First-principles data

(110) orthorhombic Sc2Ag2Al surface (#65), 12.6-Å-thick slab; r²SCAN; surface formation energy: 1.53 J m-2
La2Pt2SiGe3 (Amm2); PET-MAD-S 1.6 (machine-learned potential); polycrystalline transverse sound velocity: 2.097 km s⁻¹; θD from the mean sound velocity: 253.6 K